When BaSi6 (Cmcm) is calculated with PBEsol (remark: doubtful: it relaxed to a cell whose proportions differ from the given one's by over 8%), the DOS near E_F (about ±0.4 eV) is 0.320 states/eV per atom.

We ran r2SCAN+D3(BJ) on the Bi_Mo defect (site 2 of 2) in TiMo2S6 (Cm) (1 in every 6 substituted) and found that its DOS near E_F (about ±0.4 eV) is 0.327 states/eV per atom.

We ran r²SCAN on the neutral Y_Zn defect in Y3Zn2Si4 (C2/m) (periodic cell with 27 atoms) and found that its DOS near E_F (about ±0.4 eV) is 0.330 states/eV per atom.

We ran SOGGA on Rh substituting for Ir (site 1 of 2) in NbWIr3Co3 (Amm2) (1 in 12) and found that its DOS near E_F (about ±0.4 eV) is 0.757 states/eV per atom, its spin polarization around the Fermi energy is -3.54 %, its total spin moment m_s of the cell is 4.096 Bohr magnetons and its maximum spin magnetic moment on a single atom is 0.516 Bohr magnetons.

We ran LDA on the Sb_Se defect (next to 3 Hf) in HfZrSe2Te2 (P-3m1) (1 in every 16 substituted) and found that its DOS near E_F (about ±0.4 eV) is 0.250 states/eV per atom.

We ran PBEsol on the Al_Ga defect in Hf4FeGa (P4/mcc) (1 in every 4 substituted) and found that its DOS near E_F (about ±0.4 eV) is 1.147 states/eV per atom.

We ran optPBE-vdW on La2CoZnBi (P4/mmm) and found that its DOS near E_F (about ±0.4 eV) is 0.434 states/eV per atom.

When Ag2Al3 (R-3m) is calculated with PBEsol, the DOS near E_F (about ±0.4 eV) is 0.308 states/eV per atom.

We ran MS1 on Ge3Sb2SeTe5 (Cm) (remark: doubtful) and found that its DOS near E_F (about ±0.4 eV) is 0.261 states/eV per atom.

When ScZrAl (I4mm) is calculated with r2SCAN+SOC, the DOS near E_F (about ±0.4 eV) is 0.767 states/eV per atom.

When Al substituting for Ge in Mg2Rh5B2Ge (P4/mbm) (1 in 4) is calculated with r2SCAN+SOC, the DOS near E_F (about ±0.4 eV) is 0.221 states/eV per atom.

When the P_N defect in Mn8N (Fm-3m) (1 in every 4 substituted) is calculated with r²SCAN (remark: doubtful: the cells may be in different spin or electronic states, so their differences needn't come from the stated change), the DOS near E_F (about ±0.4 eV) is 0.611 states/eV per atom, the spin polarization around the Fermi energy is 16.58 %, the total spin moment m_s of the cell is 17.38 Bohr magnetons and the maximum spin magnetic moment on a single atom is 3.843 Bohr magnetons.

When the neutral Te_Se defect (site 3 of 4) in Zr3SSe4Te (P3m1) (periodic cell with 36 atoms) is calculated with HSE06+D3(BJ), the DOS near E_F (about ±0.4 eV) is 0.106 states/eV per atom.

When the Cd_Ga defect in Ca3Mg2Ga (C2/m) (1 in every 6 substituted) is calculated with v2-sregTM, the DOS near E_F (about ±0.4 eV) is 0.706 states/eV per atom.

When the Bi_Ge defect (site 3 of 6) in Ge6Si3C (Cm) (1 in every 18 substituted) is calculated with optB88-vdW, the DOS near E_F (about ±0.4 eV) is 0.174 states/eV per atom.

We ran HSE12s on Ca3La2 (R-3m) and found that its DOS near E_F (about ±0.4 eV) is 1.065 states/eV per atom.

When the As_Se defect (site 2 of 5) in TaSn4Se10 (P-3m1) (1 in every 30 substituted) is calculated with rVV10, the DOS near E_F (about ±0.4 eV) is 0.356 states/eV per atom.

We ran r2SCAN+SOC on the As_Sn defect (site 1 of 4) in Si3GeSn2 (P3m1) (1 in every 12 substituted) and found that its DOS near E_F (about ±0.4 eV) is 0.178 states/eV per atom.

We ran AM05 on the neutral H_i defect in NiAuIn4 (P4/mmm) (periodic cell with 24 atoms) and found that its DOS near E_F (about ±0.4 eV) is 0.370 states/eV per atom.

When the Mn_V defect in C15 Laves phase TaV2 (1 in every 16 substituted) is calculated with PBEsol, the DOS near E_F (about ±0.4 eV) is 1.149 states/eV per atom.

When the Bi_Pt defect in platinum (Pt) (1 in every 27 substituted) is calculated with HSE06, the DOS near E_F (about ±0.4 eV) is 1.093 states/eV per atom.

We ran HSE06 on Zn substituting for Pt in WRhPtNi (I-4m2) (1 in 8) and found that its DOS near E_F (about ±0.4 eV) is 0.409 states/eV per atom.

We ran HISS on the neutral Sn_Y defect in MgYSn2 (P4/mmm) (periodic cell with 32 atoms) and found that its DOS near E_F (about ±0.4 eV) is 0.387 states/eV per atom.

We ran HSE06 on the P_N defect (site 1 of 4) in InAl2N2As (Cm) (1 in every 12 substituted) and found that its DOS near E_F (about ±0.4 eV) is 0.031 states/eV per atom.

When P substituting for S in a sheet of NbS2 (1 in 24) is calculated with HSE06, the DOS near E_F (about ±0.4 eV) is 0.208 states/eV per atom.

When a neutral Hf-on-Ta antisite (site 5 of 5) in HfTa7C8 (P2/m) (32-atom cell) is calculated with r²SCAN, the DOS near E_F (about ±0.4 eV) is 0.280 states/eV per atom.

When the neutral V_Se defect (next to 1 Mn and 2 Sn) in a sheet of MnSnSe4 (periodic cell with 36 atoms) is calculated with PBEsol, the DOS near E_F (about ±0.4 eV) is 0.309 states/eV per atom, the spin polarization around the Fermi energy is -25.69 % and the maximum spin magnetic moment on a single atom is 2.943 Bohr magnetons.

We ran HSE06 on the Cu_Mg defect (site 2 of 2) in Mg3Sc9O2 (P-3m1) (1 in every 6 substituted) and found that its DOS near E_F (about ±0.4 eV) is 0.623 states/eV per atom.

We ran PBEsol on As substituting for Ge (site 2 of 6) in PbSi5Ge6 (P3m1) (1 in 18) and found that its DOS near E_F (about ±0.4 eV) is 0.212 states/eV per atom.

When S substituting for N (site 1 of 2) in Sc4GaN3 (P63/mmc) (16.7% S) is calculated with r2SCAN+SOC, the DOS near E_F (about ±0.4 eV) is 0.290 states/eV per atom.

When the neutral Vac_Nb defect (site 1 of 2) in Nb3V2N5 (P-6m2) (periodic cell with 40 atoms) is calculated with PBEsol, the DOS near E_F (about ±0.4 eV) is 0.281 states/eV per atom.

We ran rev-vdW-DF2 on Ta3Pd7Au2 (I4/mmm) and found that its DOS near E_F (about ±0.4 eV) is 0.476 states/eV per atom.